Crystal & System & Functional & Remark & Decadic logarithm of the reaction rate constant in cm³ per molecule per second at 100 °C in the high-pressure limit & Decadic logarithm of the reaction rate constant in cm³ per molecule per second at 200 °C in the high-pressure limit & Decadic logarithm of the reaction rate constant in cm³ per molecule per second at 300 °C in the high-pressure limit & Decadic logarithm of the reaction rate constant in cm³ per molecule per second at 400 °C in the high-pressure limit \\
\hline
gas-phase abstraction Al(CH3CH(CH3)O)(CH3)2 + O → Al(CH3CH(CH3)O)(CH2)(CH3) + OH & - & transition-state theory with Eckart tunneling on r²SCAN-D4//ωB97X-D3(BJ) & in ωB97M-V at 300 °C it's limited by collisions, so only an upper bound; overstated, as the saddle lies below the reactants; the pair may be trapped as a complex & -9.2 & -9.2 & -9.1 & -9.1 \\
ligand redistribution WH2(O)F2(g) + BH3(g) → WH3(O)F(g) + BH2F(g) & - & transition-state theory with Eckart tunneling on PBE0-D3(BJ)//ωB97X-D3(BJ) & not checked against measurements; in ωB97M-V at 300 °C it's limited by collisions, so only an upper bound; overstated, as the saddle lies below the reactants & -9.2 & -9.2 & -9.1 & -9.1 \\
homogeneous gas-phase protolytic reaction between TaF3I2 and HI producing TaF2I3 and HF & - & transition-state theory with Eckart tunneling on CCSD(T)//ωB97X-D3(BJ) & the same calculation in ωB97M-V missed its lab check on rates; its basis overbinds saddles with such heavy atoms, so the barrier is probably too low & -18.9 & -17.9 & -17.2 & -16.7 \\
gas-phase ligand exchange Cu(P(CH3)3)Cp + Al(CH3)3 → Cu(P(CH3)3)(CH3) + Al(CH3)2Cp & - & transition-state theory with Eckart tunneling on PBE0-D3(BJ)//ωB97X-D3(BJ) & not checked against measurements; in ωB97M-V at 300 °C it's limited by the products' separation, so only an upper bound; overstated, as the saddle lies below the reactants & -17.6 & -15.8 & -14.7 & -14.0 \\
the gas-phase protolysis GeCl2I2 + HI → GeClI3 + HCl & - & transition-state theory with Eckart tunneling on CCSD(T)//ωB97X-D3(BJ) & the same calculation in ωB97M-V missed its lab check on rates; its basis overbinds saddles with such heavy atoms, so the barrier is probably too low & -33.6 & -29.4 & -26.7 & -24.7 \\
homogeneous gas-phase protolytic reaction between Nb(CH3)3Cl2 and HI producing Nb(CH3)3ClI and HCl & - & transition-state theory with Eckart tunneling on r²SCAN-D4//ωB97X-D3(BJ) & the same calculation in ωB97M-V missed its lab check on rates & -20.9 & -19.3 & -18.3 & -17.5 \\
homogeneous gas-phase protolytic reaction between Ta(CH3)Cl2F2 and HF producing TaCl2F3 and CH4 & - & transition-state theory with Eckart tunneling on PW6B95-D3(BJ)//ωB97X-D3(BJ) & the same calculation in ωB97M-V missed its lab check on rates & -16.3 & -15.8 & -15.4 & -15.1 \\
homogeneous gas-phase protolytic reaction between SiBr4 and CH3CH2OH producing SiBr3OCH2CH3 and HBr & - & transition-state theory with Eckart tunneling on ωB97M-V//ωB97X-D3(BJ) & this method missed its lab check on rates; part of the path wasn't followed, so the barrier may be higher & -22.2 & -20.7 & -19.6 & -18.9 \\
ligand redistribution HfF4(g) + BCl3(g) → HfClF3(g) + BCl2F(g) & - & transition-state theory with Eckart tunneling on PBE0-D3(BJ)//ωB97X-D3(BJ) & not checked against measurements; overstated, as the saddle lies below the reactants & -12.9 & -13.0 & -13.1 & -13.1 \\
gas-phase addition Rh(Me-amd)(CO)2 + SiH2Cl2 = Rh(Me-amd)(SiH2Cl)Cl(CO)2 & Me-amd: N,N'-dimethylacetamidinate & transition-state theory with Eckart tunneling on PBE0-D3(BJ)//ωB97X-D3(BJ) & the same calculation in ωB97M-V missed its lab check on rates; a lower saddle may exist; may be far slower at low pressure & -26.4 & -24.1 & -22.6 & -21.6 \\
the gas-phase protolysis ReF6 + CH3OH → Re(CH3O)F5 + HF & - & transition-state theory with Eckart tunneling on r²SCAN-D4//ωB97X-D3(BJ) & the same calculation in ωB97M-V missed its lab check on rates; strong spin-orbit coupling is left out & -18.2 & -17.4 & -16.8 & -16.4 \\
homogeneous gas-phase protolytic reaction between RhH(PF3)4 and HCl producing RhCl(PF3)4 and H2 & - & transition-state theory with Eckart tunneling on ωB97M-V//ωB97X-D3(BJ) & this method missed its lab check on rates & -34.7 & -30.2 & -27.2 & -25.1 \\
the gas-phase ligand exchange VCl4 + Al(C2H5)3 → V(C2H5)Cl3 + Al(C2H5)2Cl & - & transition-state theory with Eckart tunneling on PW6B95-D3(BJ)//ωB97X-D3(BJ) & not checked against measurements; part of the path wasn't followed, so the barrier may be higher; overstated, as the saddle lies below the reactants & -11.9 & -12.6 & -13.1 & -13.3 \\
homogeneous gas-phase protolytic reaction between Nb(OH)2F3 and H2O producing Nb(OH)3F2 and HF & - & transition-state theory with Eckart tunneling on CCSD(T)//ωB97X-D3(BJ) & the same calculation in ωB97M-V missed its lab check on rates; a lower saddle may exist; its basis overbinds saddles with such heavy atoms, so the barrier is probably too low & -15.1 & -14.7 & -14.5 & -14.3 \\
ligand redistribution SiH(OCH3)3(g) + BH3(g) → SiH2(OCH3)2(g) + BH2OCH3(g) & - & transition-state theory with Eckart tunneling on PW6B95-D3(BJ)//ωB97X-D3(BJ) & not checked against measurements; overstated, as the saddle lies below the reactants & -13.2 & -13.5 & -13.6 & -13.6 \\
homogeneous gas-phase protolytic reaction between TaH(CH3)2Cl2 and H2 producing TaH2(CH3)Cl2 and CH4 & - & transition-state theory with Eckart tunneling on ωB97M-V//ωB97X-D3(BJ) & this method missed its lab check on rates & -25.8 & -23.0 & -21.1 & -19.8 \\
the gas-phase ligand exchange Al(CH3)2Cl + SiH(CH3)3 → AlH(CH3)Cl + Si(CH3)4 & - & transition-state theory with Eckart tunneling on CCSD(T)//ωB97X-D3(BJ) & not checked against measurements & -29.7 & -26.7 & -24.7 & -23.3 \\
the gas-phase protolysis Co(EtCp)2 + N2H4 → Co(NH2NH)(EtCp) + EtCpH & EtCpH: 1-ethylcyclopentadiene & transition-state theory with Eckart tunneling on PBE0-D3(BJ)//ωB97X-D3(BJ) & the same calculation in ωB97M-V missed its lab check on rates & -30.2 & -26.9 & -24.8 & -23.2 \\
the gas-phase protolysis MoCl3I2 + HI → MoCl2I3 + HCl & - & transition-state theory with Eckart tunneling on PBE0-D3(BJ)//ωB97X-D3(BJ) & the same calculation in ωB97M-V missed its lab check on rates & -15.8 & -15.4 & -15.1 & -14.9 \\
homogeneous gas-phase protolytic reaction between MoCl4 and PH3 producing Mo(PH2)Cl3 and HCl & - & transition-state theory with Eckart tunneling on PW6B95-D3(BJ)//ωB97X-D3(BJ) & the same calculation in ωB97M-V missed its lab check on rates & -25.5 & -22.9 & -21.1 & -19.8 \\
the gas-phase ligand exchange Ti(N(CH3)2)2Cl2 + SiH3N(CH3)2 → Ti(N(CH3)2)3Cl + SiH3Cl & - & transition-state theory with Eckart tunneling on ωB97M-V//ωB97X-D3(BJ) & not checked against measurements & -25.4 & -23.7 & -22.5 & -21.7 \\
the gas-phase protolysis SiH2I2 + (CH3)2NNH2 → SiHI2NHN(CH3)2 + H2 & - & transition-state theory with Eckart tunneling on PW6B95-D3(BJ)//ωB97X-D3(BJ) & the same calculation in ωB97M-V missed its lab check on rates & -33.8 & -30.2 & -27.7 & -25.9 \\
vapour-phase abstraction Al(CH3CH(CH3)O)(CH3)2 + O → Al(CH3CH(CH2)O)(CH3)2 + OH & - & transition-state theory with Eckart tunneling on ωB97M-V//ωB97X-D3(BJ) & in ωB97M-V at 300 °C it's limited by collisions, so only an upper bound; overstated, as the saddle lies below the reactants; the pair may be trapped as a complex & -9.2 & -9.2 & -9.2 & -9.1 \\
bimolecular oxidative-addition reaction between RhH(CO)3(g) and N2H4(g) producing RhH(NH2)2(CO)3(g) & - & transition-state theory with Eckart tunneling on CCSD(T)//ωB97X-D3(BJ) & the same calculation in ωB97M-V missed its lab check on rates; spin-contaminated; may be far slower at low pressure; its basis overbinds saddles with such heavy atoms, so the barrier is probably too low & -39.1 & -33.6 & -29.9 & -27.3 \\